Task: estimate the r2SCAN meta-GGA result for rhombohedral AgInS2 [R-3m, rhombohedral].
Answer: rms displacement along one axis (S, 0 K) 5.5 pm, rms displacement along one axis (S, 300 K) 10.8 pm, rms displacement along one axis (Ag, 0 K) 5.2 pm, rms displacement along one axis (Ag, 300 K) 14.7 pm, rms displacement along one axis (In, 0 K) 4.0 pm and rms displacement along one axis (In, 300 K) 10.0 pm

Q: What does r2SCAN meta-GGA give for hexagonal PrP3O9·3H2O [P-6, hexagonal]?
A: The largest longitudinal e is 0.20 C/m², the largest longitudinal d is 3.4 pC/N, the largest shear d is 6.7 pC/N, the size of hydrostatic d is 0.0 pC/N, the largest longitudinal g is 58.0 mV m/N and the largest thickness coupling k2 is 1.0 %.

Task: estimate the HSE06 hybrid DFT result for MgIn2TiO6 [R3].
Answer: electronic permittivity 4.24, refractive index 2.06, birefringence 0.078, reflectance below the gap 0.120 and electronic polarisability 14.1 Å³ per formula unit

Q: What does r2SCAN+U give for Cs2KFeF6 double perovskite?
A: The vibrational free energy (50 K) is 36 meV/atom, the vibrational free energy (100 K) is 32 meV/atom, the vibrational free energy (200 K) is 12 meV/atom, the vibrational free energy (298 K) is -18 meV/atom, the vibrational free energy (600 K) is -152 meV/atom and the vibrational free energy (1000 K) is -388 meV/atom.